WTaSe4 (space group P-6m2, hexagonal), neutral Se on the W site (Se_{W}), 24-atom supercell, referenced to the pure elements by r2SCAN (remark: doubtful: it includes the strain energy of another functional's geometry) -> E_form 4.5 eV
ordered Sn0.125Ge0.8125Si0.0625 (space group Cm, monoclinic), neutral missing Ge atom (v_{Ge}) (site 11 of 13), 32-atom supercell, referenced to the pure elements by r2SCAN -> E_form 1.8 eV
CrNi2 (space group I4/mmm), neutral Ni-on-Cr antisite, 27-atom cell, Ni-rich by HSE06 (remark: doubtful: it includes the strain energy of another functional's geometry) -> E_form 0.9 eV
CaNi2Ga (space group P63/mmc), neutral Ni-on-Ga antisite, 32-atom cell, from the pure elements by SevenNet-0 (machine-learned potential) -> E_form 1.4 eV
Sn3Pd12Mo (space group P4/mmm, tetragonal), neutral missing Sn atom (v_{Sn}) (site 2 of 2), 32-atom supercell, referenced to the pure elements by SevenNet-0 (machine-learned potential) -> E_form 2.9 eV
GaBa2AsP (space group Pmmn, orthorhombic), neutral interstitial As (As_{i}), 30-atom supercell, referenced to the pure elements by WC (remark: doubtful: it includes the strain energy of another functional's geometry) -> E_form 0.2 eV
Rh3LaMg9 (space group P-1, triclinic), neutral missing Rh atom (v_{Rh}) (next to 10 Mg), 26-atom supercell, referenced to the pure elements by MACE-MPA-0 (machine-learned potential) -> E_form 1.9 eV
Ni4TiHf2Si4 (space group Immm, orthorhombic), neutral missing Hf atom (v_{Hf}), 33-atom supercell, referenced to the pure elements by MACE-MPA-0 (machine-learned potential) -> E_form 3.5 eV
Al5Ti (space group Cmmm, orthorhombic), neutral H in an interstitial position (H_{i}), supercell of 36 atoms, under aluminum-rich conditions by LDA (remark: doubtful: it includes the strain energy of another functional's geometry) -> E_form 0.1 eV
Rh2ScSi (space group I4/mmm, tetragonal), neutral Rh on the Si site (Rh_{Si}), 32-atom supercell, referenced to the pure elements by MACE-MPA-0 (machine-learned potential) (remark: doubtful: it relaxed to a cell whose proportions differ from the given one's by over 8%) -> E_form 1.5 eV
Sc3Pd2Ge4 (space group C2/m), neutral H interstitial, 27-atom cell, from the pure elements by optPBE-vdW (remark: doubtful: it includes the strain energy of another functional's geometry) -> E_form 0.4 eV
Ag4Y3Mg (space group P4/mmm, tetragonal), neutral missing Ag atom (v_{Ag}), 32-atom supercell, referenced to the pure elements by LDA (remark: doubtful: it includes the strain energy of another functional's geometry) -> E_form 1.4 eV